Simulation summary

Q: What does r2SCAN+rVV10 give for tetragonal Mn2FePdNi2 (P4mm, tetragonal)?
A: The net magnetic moment μ is 2.1 μB/atom.

Q: What does LDA give for the point defect Sn_Ga in tetragonal ordered In0.25Ga0.5Al0.25Sb (P-42m, tetragonal) (site fraction 1/8) (remark: doubtful: it includes the strain energy of another functional's geometry)?
A: The substitutional energy is 0.9 eV.